Computed values

We ran r2SCAN+rVV10 on tetragonal (P42/nmc) HfO2 co-doped with Y on 3.12% and Gd on 3.12% of the cation sites, with compensating vacancies on 1.56% of the O sites (stress-free, one quasi-random Hf30YGdO63 cell) and found that its unit-cell volume per cation site is 33.16 Å³.